Computed values

monoclinic BiIn2SbTe6 [Cm], neutral Cu interstitial, 30 atoms per supercell | r2SCAN+D3(BJ) | maximum host-atom displacement: 0.310 angstrom
rhombohedral Cd7S6Se [R3m], neutral H interstitial, 42 atoms per supercell | DFT (LDA) | calculated widest band gap in the vicinity of the Fermi level: 0.745 eV | calculated occupied-unoccupied gap: 0.000 eV
tetragonal Ti8PdNi3 [P4/mmm] | BEEF-vdW | N(E) within ~0.4 eV of E_F: 0.853 states/eV per atom
tetragonal Ba4Mg3Ag (110) surface [P4/mmm], 8.9 Å thick film | DFT (r2SCAN) | surface energy per unit area: 0.46 J/m2
orthorhombic SrAg2In5 (100) surface [Immm], 11.0 Å thick film | DFT (r2SCAN) | work function Φ: 3.98 eV
tetragonal VFe2Pt9 [P4/mmm] | DFT (PBEsol) | volume per atom: 14.4 A^3/atom
Tm (thulium), (001) surface slab, thickness of about 8 Å, with substitution of the outermost Tm by Y | DFT (r2SCAN) (remark: doubtful) | work function Φ: 3.07 eV
rhombohedral Fe3SnGe [R-3m] | MS-B86bl | magnetization M: 1.20 μ_B/atom
rhombohedral Ba2Mg3Ag [R-3m], neutral missing Mg atom, supercell size: 24 atoms, reference: pure elements | DFT (LDA) (remark: doubtful: it includes the strain energy of another functional's geometry) | E_f: 1.22 eV
cubic Y2FeAl6 [Fm-3m] | MACE-MPA-0 (machine-learned potential) | Poisson's ratio (Voigt–Reuss–Hill average): 0.221 | longitudinal acoustic velocity (polycrystalline average): 6.288 km s⁻¹ | transverse elastic wave velocity in the polycrystal: 3.764 km s⁻¹ | Debye temperature derived from elastic moduli: 471.5 K
rhombohedral Sc4AgZnGa2 [R-3m], Ta at the Sc position (8-fold site), 1/16 substitution | PET-OMat-S (machine-learned potential) | substitution energy: 1.71 eV
orthorhombic TiClI2 [Ama2], Hf at the Ti position, 1/8 substitution | rMS-RPBEl (remark: doubtful) | net spin magnetisation per cell: 5.999 Bohr magnetons
cubic Fr2PdBr6 [Fm-3m], neutral missing Fr atom, supercell size: 36 atoms, reference: pure elements | SCAN+rVV10 (remark: doubtful: it includes the strain energy of another functional's geometry) | E_f: 5.69 eV
Fe9Ge [C2/m] | MACE-MPA-0 (machine-learned potential) | lowest zone-centre optic mode frequency (negative when imaginary): 136.9 1/cm
tetragonal Hf2TiO6 [P42/mnm] | DFT (r2SCAN) | volume per atom: 11.8 A^3/atom
Ba3SrCu2O6 [C2] | DFT (r2SCAN) | calculated density: 6.067 g/cm³ | avg. NN distance r_NN: 2.157 angstrom | lattice parameter a: 5.556 angstrom | b: 12.89 angstrom | lattice parameter c: 5.550 angstrom | lattice angle β of the conventional cell: 95.72 deg
monoclinic As2Se3 (arsenic triselenide) [C2/m], Ga at the As position (3-fold site), 1/12 substitution | hybrid DFT (HSE06) | calculated widest band gap in the vicinity of the Fermi level: 1.172 eV | calculated occupied-unoccupied gap: 1.172 eV; vs measured: undoped As2Se3 (amorphous): optical gap 1.76 eV (298 K, Tauc gap)
LaCo2AsN [Cmcm] | DFT (r2SCAN) (remark: doubtful) | volume per atom: 14.6 A^3/atom
Zr2C (dizirconium carbide), (001) surface slab, thickness of about 9 Å, with substitution of the outermost Zr by Hf | DFT (PBEsol) | work function Φ: 3.71 eV
orthorhombic Nb2Co3Cu (010) surface [Ama2], 12.3 Å thick film | hybrid DFT (HSE06) (remark: doubtful: it includes the strain energy of another functional's geometry) | surface energy per unit area: 2.28 J/m2
monoclinic RhNiSi4 [C2/m] | optPBE-vdW | N(E) within ~0.4 eV of E_F: 0.230 states/eV per atom
tetragonal LaRuPdSi2 (100) surface [I-4m2], 10.3 Å thick film | DFT (PBEsol) | surface energy per unit area: 1.76 J/m2
hexagonal Ti3Ni3GeSi2 (10-10) surface [P-62m], 21.0 Å thick film | DFT (PBEsol) | surface energy per unit area: 2.91 J/m2
orthorhombic Y4PtAl3 [Pmm2], neutral antisite Al on the Pt sublattice, supercell size: 32 atoms, reference: pure elements | optB88-vdW (remark: doubtful: it includes the strain energy of another functional's geometry) | E_f: 1.78 eV